First-principles data

1. ordered Sn₀.₃₇₅Si₀.₆₂₅ (space group R3m, #160): DFT (PBE) volume per atom 25.9 Å3/atom